BaMg$_{2}$CoH$_{8}$ (R$\bar{3}$m, #166) by r²SCAN+rVV10 -> total magnetic moment per atom 0.0 μB per atom
B2 MgPd by r2SCAN -> solar absorptance α$_{s}$ (flat surface) 24 %, plasmonic figure of merit −ε′/ε″ at 532 nm 0.86, optical reflectivity at a wavelength of 532 nm 61 %, T$_{vis}$ (daylight, 10 nm thick film) 43 %
CoAlV$_{2}$O$_{8}$ (Pm, #6) by PBE -> volume 11 Å³/atom
Bi$_{2}$SnS$_{4}$ (R$\bar{3}$m, #166) by r²SCAN, of the electrons alone, at long wavelengths -> refractive index n 3.612, birefringence Δn 1.088